pair of neutral Ne and Zn atoms in vacuum, energies in the center-of-mass system, collision at zero impact parameter, lowest state found / scalar-relativistic PBE0 (remark: not checked against measurements) / minimum approach distance at an energy of 1000 eV: 0.4179 angstrom / minimum approach distance at an energy of 3000 eV: 0.2741 angstrom
abstraction BBr3(g) + SiCl3(g) → BBr2(g) + SiBrCl3(g) / transition-state theory with Eckart tunneling on PW6B95-D3(BJ)//ωB97X-D3(BJ) / decadic logarithm of the reaction rate constant in cm³ per molecule per second at 100 °C in the high-pressure limit: -21.0 / decadic logarithm of the reaction rate constant in cm³ per molecule per second at 200 °C in the high-pressure limit: -19.8 / decadic logarithm of the reaction rate constant in cm³ per molecule per second at 300 °C in the high-pressure limit: -19.0 / decadic logarithm of the reaction rate constant in cm³ per molecule per second at 400 °C in the high-pressure limit: -18.4
the reaction CH3C(C)CH3* → CH3C(C)CH2* + H* on Ru(10-15) / rev-vdW-DF2 / length of the breaking C-H bond in the transition state: 1.39 angstrom / magnitude of the imaginary frequency at the transition state in the rigid-slab approximation: 694 cm-1 / transition-state net Bader charge of the adsorbate: -0.63 e / zero-point energy correction to the forward activation energy: -0.08 eV
cubic cobalt metal (Co) in #225, N at a vacancy trap site, ferromagnetic host, nitrogen adjacent to 5 cobalt atoms, counting the energy to form the vacancy, supplied by NH3 giving off H2 / PBEsol on rescaled RPBE geometries (remark: not checked against measurements) / solution energy without ZPE correction: 2.53 eV / E_sol incl. RPBE ZPE: 2.12 eV
gaseous WCl5(OH2), name: aquapentachlorotungsten / PBE0-D3(BJ)//ωB97X-D3(BJ) (remark: not checked against measurements; a structure keeps a stray imaginary mode) / IP_ad: 8.13 eV
amorphous InGaZnO4 of low density (5.53 g/cm³), Zn atom (bonded to 4 O; 2.38 Å from the defect) at an O vacancy holding two H (charge +2; as one H on metal and a hydroxyl; the missing O was bonded to 1 In and 2 Ga; nearest metals Ga at 1.7 Å, In at 2.2 Å, Ga at 2.5 Å, Zn at 3.0 Å and Ga at 3.5 Å) / LAK on r2SCAN geometries (remark: such values missed their lab check; a learned potential made the glass) / nuclear quadrupole coupling constant C_Q of ⁶⁷Zn: 30.2 MHz
body-centered cubic molybdenum, Va_Mo-mediated Ni_Mo diffusion, path: the lowest for long-range travel / RPBE / migration barrier E_m: 1.13 eV
gaseous ZnCp2, name: bis(cyclopentadienyl)zinc / r2SCAN-D4//ωB97X-D3(BJ) (remark: not checked against measurements) / vertical ionization energy: 7.40 eV / IP_ad: 7.27 eV / adiabatic electron affinity (rearranged anion): 0.61 eV / vertical detachment energy of the rearranged anion: 1.89 eV
single Mo atom on suspended 1H-MoS2 monolayer with a nearest opposite-face pair of S vacancies at 6% biaxial tension / r2SCAN+rVV10 (remark: not checked against measurements; assumes that the spin changes freely; leaving the opening costs more) / trans-sheet penetration energy barrier measured from the as-landed position: 1.16 eV
cubic copper (Cu) in #225, substitutional Bi (Cu site) at the 1/2⟨110⟩ dislocation of edge character, Burgers vector b = 1/2⟨110⟩, ξ = ⟨112⟩, glide on (111), linear defect density of 1 per 8.7 Å / RPBE on PBEsol geometries (remark: the same calculation in r2SCAN missed its lab check) / defect–dislocation binding energy, positive for attraction: 0.65 eV
orthorhombic NbRh in #51, r2SCAN-relaxed structure, b < c < a / r2SCAN + spin-orbit coupling / ballistic conductance per unit area across the (001) plane: 0.896 ×10¹⁵ S/m² / ballistic conductance per unit area across the (100) plane: 0.678 ×10¹⁵ S/m² / ballistic conductance per unit area across the (010) plane: 0.964 ×10¹⁵ S/m² / ballistic conductance per unit area across the (110) plane: 0.970 ×10¹⁵ S/m² / ballistic conductance per unit area across the (101) plane: 0.885 ×10¹⁵ S/m² / ballistic conductance per unit area across the (011) plane: 1.02 ×10¹⁵ S/m²
beta-trisilicon tetranitride, Hf_Si-B_Si pair, charge -1, C1 but nearly Cs symmetry, local vibrational mode: the highest of 3, in a phonon gap / DFT-r2SCAN (remark: its lab check passed, but had no case like this) / change in harmonic wavenumber when the defect's boron-11 atom is replaced by boron-10: 8.2 cm-1
bare Cu2O(111) surface, ordered monolayer of the sulfonic acid C18H38O3S (R-SO3H → RSO3* + H*, R = octadecyl, H* on a surface anion), molecular coverage 3.23 nm⁻², 1 per periodic cell / optB88-vdW on rev-vdW-DF2 geometries (remark: not checked against measurements; a non-stoichiometric surface may be more stable; includes a rearrangement of the surface) / energy of reaction per attached molecule starting from the unfunctionalised substrate and the gas (negative if downhill): -4.18 eV
hydroxylated β-Ga2O3(010), with 5.8 terminal OH and 5.8 bridging OH per nm², reaction O-H* + InCp → O-In* + CpH (first ligand exchange), 1.37 nm² cell / transition-state theory on rev-vdW-DF2//r2SCAN+rVV10 (remark: r2SCAN+rVV10 missed its lab check on barriers) / log10 of the rate in s⁻¹ per unoccupied site for gas-phase reactant at 1 Torr crossing the barrier at 100 °C: 2.4 / log10 of the rate in s⁻¹ per unoccupied site for gas-phase reactant at 1 Torr crossing the barrier at 200 °C: 2.2 / log10 of the rate in s⁻¹ per unoccupied site for gas-phase reactant at 1 Torr crossing the barrier at 300 °C: 2.1 / log10 of the rate in s⁻¹ per unoccupied site for gas-phase reactant at 1 Torr crossing the barrier at 400 °C: 2.1 / log10 of the rate constant in s⁻¹ from the adsorbed state at 100 °C: 6.3 / log10 of the rate constant in s⁻¹ from the adsorbed state at 200 °C: 7.7
α-cristobalite SiO2(101) surface with 4.9 single silanol groups per nm², C atom (in a molecule with no bond to the surface; bonded to 2 H, N and C) of intact adsorbed (3-aminopropyl)triethoxysilane, surface coverage 0.61 nm⁻² / HSE06 ΔSCF on r2SCAN+rVV10 geometries (remark: not checked against measurements) / core-level C 1s binding-energy shift (relative to C bonded to 2 H, N and C in gaseous APTES): 0.55 eV
gas-phase dissociative ionization e⁻ + InMe(SiMe3) → InMe + SiMe3⁺ + 2 e⁻ / ωB97M-V//ωB97X-D3(BJ) (remark: not checked against measurements) / thermochemical reaction threshold ΔE(0 K): 7.18 eV
hydrolysis of the Si–N bond in the silicon nitride cluster model Si(NH2)2(OH)-NH2 by water in aqueous solution, 3 additional explicit water molecules, pure water, associative pathway, not the lowest one found / LC-ωPBE-D3(BJ)/SMD//B3LYP-D4 (remark: this method missed its lab check; ωB97M-V's Si-N barriers are far below those from measured etch rates) / Δ‡G at 25 °C (greatest increase from the reactants or any preceding local minimum): 58.0 kJ mol⁻¹
h-BN-like Al0.75Sc0.25N with 16.7% Y substitution on the cation sublattice, layers constrained to be planar, epitaxially strained to the (0001) plane of the wurtzite phase at +1% biaxial strain, single Al28Sc12Y8N48 SQS / HSE06 on r2SCAN+rVV10 geometries (remark: not checked against measurements) / valence-band edge referenced to that of the wurtzite film, with anion-site alignment: 1.14 eV / lowest unoccupied level with respect to that of the wurtzite film, using the anions for alignment: -0.59 eV
Ta in Im-3m, free-standing 1.82 nm thick (100) film, 11 atomic layers, 300 K, current along [001] / PBEsol + non-self-consistent spin-orbit coupling on rescaled r2SCAN geometries (remark: not checked against measurements) / Sharvin conductance per unit width with E_F shifted by -0.2 eV: 33.6 G₀/nm / Sharvin conductance per unit width with E_F shifted by -0.1 eV: 32.9 G₀/nm / Sharvin conductance per unit width with E_F shifted by +0.1 eV: 24.5 G₀/nm / Sharvin conductance per unit width with E_F shifted by +0.2 eV: 22.3 G₀/nm
the reaction Ta(C2H5)(CH3)3Cl* → Ta(C2H4)(CH3)3Cl* + H* on Al-terminated Al3Ta(110) / rev-vdW-DF2 (remark: this method missed its lab check; the barrier may be far too high, as the path may not begin at the reactant's lowest pose; further bonds break past the saddle) / forward activation barrier from the adsorbed reactant: 0.86 eV
decomposition of adsorbed Co(CO)2(NO) to adsorbed Co(CO)2 and adsorbed NO on Al/Co-terminated CoAl(110) / r2SCAN+rVV10//rev-vdW-DF2 (remark: this method puts whole depositions too far uphill; the energy of spin polarization is rev-vdW-DF2's; the slab's lower magnetic state isn't used) / ΔE_rxn (species adsorbed separately): -0.13 eV
bixbyite In2O3 in Ia-3, Ni on In's site, charge -1, spin 1, on the In site with 6 O at a mean 2.18 Å, about S6 symmetry, nucleus: Ni with 6 O at 2.15 Å, part of the defect and with the most spin / DD-PBE0 on HSE06 geometries (remark: transition-metal guests' couplings missed their lab check; much of the isotropic part may be the PAW potential's error; the orbital term is left out, and may be large) / A_iso(⁶¹Ni): 73.3 MHz
wurtzite AlN with Be on 25% of the cation sites and Sn on 25% of the cation sites, stress-free, one quasi-random Al24Be12Sn12N48 cell / DFT-r2SCAN (remark: the same calculation in r2SCAN+rVV10 missed its lab check) / thickness-extensional coupling factor squared, k_t²: 6.6 %
insertion reaction SiH(CH3)3 + SiHCl → CH3Si(CH3)2SiH2Cl in the gas phase / transition-state theory with Eckart tunneling on ωB97M-V//ωB97X-D3(BJ) (remark: this method missed its lab check on rates; overstated, as the saddle lies below the reactants; may be far slower at low pressure) / high-pressure-limit log₁₀(reaction efficiency per collision) at 100 °C: -3.9 / high-pressure-limit log₁₀(reaction efficiency per collision) at 200 °C: -4.2 / high-pressure-limit log₁₀(reaction efficiency per collision) at 300 °C: -4.4 / high-pressure-limit log₁₀(reaction efficiency per collision) at 400 °C: -4.4